First-principles data

## hexagonal Nb7Ir6B7 in P-6, hexagonal
DFT-PBE results
total magnetic moment per atom: 0.00 μB per atom